DFT results

Q: What does HSE06+D3 give for a 2D form of monoclinic AsSe2 (C2) (1 layer)?
A: The ionization potential is 5.82 eV.

Task: estimate the rVV10 result for a neutral iodine monovacancy (VI) in rhombohedral CaI2 (R-3m) (36-atom cell, I-rich).
Answer: formation energy 4.00 eV

Task: estimate the AM05 result for a neutral oxygen monovacancy (VO) (site 3 of 4) in triclinic KSO4 (P-1) (24-atom cell).
Answer: calculated widest gap near the Fermi level 3.268 eV and calculated gap between filled and empty levels 3.268 eV

Q: What does LDA give for a neutral Au-on-U antisite in UAuCu4 (F-43m) (24-atom cell) (remark: not the ground state)?
A: The density of states within about 0.4 eV of the Fermi level is 1.256 states/eV per atom, the spin polarisation near the Fermi level is 54.97 %, the net spin moment of the cell is 4.639 μB and the largest spin moment on one atom is 1.374 μB.

Task: estimate the PBEsol result for tetragonal Hg4Pd3Zr (I4/mmm).
Answer: bulk modulus 127 GPa

Q: What does r2SCAN+rVV10 give for Co substituting for Mn in MnAl12 (Im-3) (1 in 4)?
A: The substitution energy is 0.04 eV.

Task: estimate the HSE12 result for the monoclinic Eu2CN2Cl2 (100) surface (C2/m) (4.7 Å film).
Answer: ionization potential 4.53 eV

Task: estimate the r²SCAN result for hexagonal Pb3Pd2NiLu3 (P-6).
Answer: density 12.34 g/cm³, mean distance to the nearest neighbour 2.835 Å, mean distance from Ni to its 9 nearest neighbours 2.897 Å and mean distance from Pd to its 9 nearest neighbours 2.928 Å

Task: estimate the HSE06 result for rock-salt AgCl (Fm-3m).
Answer: calculated widest gap near the Fermi level 2.447 eV and calculated gap between filled and empty levels 2.447 eV
When it is measured, the band gap is 3.2 eV (rock-salt, 300 K, indirect).

Q: What does r2SCAN+D3(BJ) give for TiWN2 (P3m1)?
A: The formation energy is -0.84 eV per atom.

Task: estimate the PBEsol result for the rhombohedral La2Se3 (0001) surface (R-3c) (9.8 Å film).
Answer: ionization potential 6.74 eV

Task: estimate the HSE06 result for tetragonal CdZn5Mg2Se8 (I-4m2) (far pair).
Answer: lattice constant a 8.217 Å, lattice constant c 23.34 Å and shortest distance between the two Cd atoms 7.137 Å

Task: estimate the PBEsol result for aluminum replacing gallium (AlGa) in tetragonal GaPtIrMn (I-4m2) (1 in 8).
Answer: density of states within about 0.4 eV of the Fermi level 0.331 states/eV per atom, net spin moment of the cell 0.067 μB and largest spin moment on one atom 3.518 μB

Q: What does HSE06 give for tetragonal BiIn (P4/nmm)?
A: The calculated band gap is 0.00 eV.

Q: What does HSE06 give for a neutral gallium monovacancy (VGa) (site 3 of 3) in tetragonal Ga4Cu3PdY2 (P-4m2) (30-atom cell, from the pure elements) (remark: doubtful: it includes the strain energy of another functional's geometry)?
A: The formation energy is 1.48 eV.

Task: estimate the PBEsol result for the monoclinic RhCs4O4 (010) surface (C2/m) (9.9 Å film).
Answer: net magnetic moment 0.33 μB per atom

Task: estimate the PBEsol result for rhombohedral HoLiSe2 (R-3m).
Answer: lattice constant a 4.011 Å, lattice constant c 18.96 Å, density 6.220 g/cm³, mean distance to the nearest neighbour 2.795 Å and shortest distance between two atoms 2.787 Å

Task: estimate the HISS result for the tetragonal Ni5Co4 (001) surface (I4/mmm) (6.9 Å film).
Answer: calculated band gap 0.00 eV

Q: What does r²SCAN give for the monoclinic TaHf2Ca3N6 (100) surface (C2/m) (6.9 Å film)?
A: The mean distance to the nearest neighbour is 2.193 Å, the distance between the film's outermost nuclei is 4.822 Å and the shortest distance between two atoms is 2.095 Å.

Q: What does EAM (force field) give for the (001) surface of Pt2NiCu3 (I41/amd) (16.5 Å film)?
A: The surface energy is 2.55 J/m².

Q: What does MACE-MPA-0 (machine-learned potential) give for rhenium replacing aluminum (ReAl) in tetragonal Al2Ru (I4/mmm) (1 in 18)?
A: The substitution energy is 1.99 eV.

Q: What does PBEsol give for a neutral Sc vacancy (next to 10 Sc and 2 Y) in YSc7 (Fm-3m) (32-atom cell, Y-rich)?
A: The formation energy is 1.88 eV.

Q: What does HSE06 give for CdZnSeTe (Cc)?
A: The lattice constant a is 8.703 Å, the lattice constant b is 8.703 Å, the lattice constant c is 7.441 Å, the density is 5.539 g/cm³, the mean distance to the nearest neighbour is 2.576 Å and the β of the conventional cell is 125.1 °.

Q: What does HSE06 give for the (001) surface of ZnSiO3 (Pnma) (9.6 Å film)?
A: The calculated smallest direct gap is 4.560 eV.

Q: What does r²SCAN give for tetragonal Ta3Zr2C5 (I4/mmm)?
A: The volume is 11.9 Å³ per atom.

Task: estimate the LDA result for a (001)-oriented film of Al4CoY2Ge2 (about 10 Å thick (on the ordered crystal's own axes)).
Answer: work function 3.05 eV

Q: What does SevenNet-0 (machine-learned potential) give for tetragonal BiMgRb (P4/nmm)?
A: The elastic constant C44 is 9.09 GPa, the Poisson's ratio (Hill average) is 0.269, the longitudinal speed of sound in a polycrystal is 2.615 km/s, the transverse speed of sound in a polycrystal is 1.471 km/s and the elastic Debye temperature is 145.4 K.

Q: What does r2SCAN+rVV10 give for the orthorhombic Co2LaAsN (100) surface (Cmcm) (3.7 Å film)?
A: The work function is 3.27 eV.

Task: estimate the r²SCAN result for monoclinic Sn4Ge4SeSTe6 (Pm).
Answer: onset of strong absorption (10 per μm) 0.765 eV, reflectance at 589 nm 71.95 %, refractive index at 589 nm 4.353, extinction coefficient at 589 nm 5.782, refractive index at 193 nm 1.227 and extinction coefficient at 193 nm 1.939

Q: What does HSE06 give for monoclinic Ta2AuAgS6 (C2/m)?
A: The calculated band gap is 0.55 eV.

Task: estimate the r²SCAN result for Bi substituting for Te (3-fold site) in Sn2Ge2Se3Te (Pm) (1 in 4) (remark: doubtful: it includes the strain energy of another functional's geometry).
Answer: substitution energy 1.38 eV

Task: estimate the mBEEF result for silver replacing palladium (AgPd) in hexagonal Sn3Pd2 (P63/mmc) (1 in 12) (remark: doubtful: it includes the strain energy of another functional's geometry).
Answer: substitution energy 1.43 eV